formula, case, theory, remark, result
aminated (001) surface of monoclinic HfO2 with 3.8 bridging NH2 and 3.8 bridging OH groups per nm², "surface O atom (bonded to 2 Hf, and to Mo of the adsorbate; accepting an H bond from O; 0.4 Å below the adsorbate-free surface's top heavy atom) beside intact adsorbed MoO2Cl2, adsorption density 0.95 nm⁻²", PBEsol ΔSCF on r2SCAN+rVV10 geometries, "its lab check passed, but had no case like this; the surface is metastable, as it has a lower form", "core-level O 1s binding energy (from the vacuum level of the adsorbate-free surface, calibrated to one measured line) 535.44 eV; core-level O 1s binding-energy shift (relative to the substrate's own line) 0.62 eV"
α-cristobalite SiO2(101) with 4.9 Q³ silanols/nm², "surface O atom (bonded to Si, and to V of the adsorbate; 0.1 Å above the adsorbate-free surface's top heavy atom) beside the adsorbed product of the step O-VOCl2* + H2O → O-VCl2(OH)2* (earlier: VOCl3 binds at O-H and loses Cl as HCl), adsorption density 0.61 nm⁻²", r2SCAN ΔSCF on r2SCAN+rVV10 geometries, "its lab check passed, but had no case like this; the product may have lower forms", "core-level O 1s binding energy (from the vacuum level of the adsorbate-free surface, calibrated to one measured line) 537.28 eV; core-level O 1s binding-energy shift (relative to the substrate's own line) -0.69 eV; initial-state part of the O 1s shift (relative to the substrate's own line) 0.49 eV; final-state (screening) part of the O 1s shift (relative to the substrate's own line) -1.18 eV"
hexagonal La2O3 with a bare (0001) surface, "O atom (in CHO2; bonded to C, and to 2 La of the surface) of reacted HCOOH (split into CHO2 (on La) and H (on O)), adsorption density 0.83 nm⁻²", HSE06 ΔSCF on r2SCAN+rVV10 geometries, "its lab check passed, but had no case like this; other products may be lower; a little less sure, as it converged slowly", "core-level O 1s binding energy (from the vacuum level of the adsorbate-free surface, calibrated to one measured line) 536.29 eV"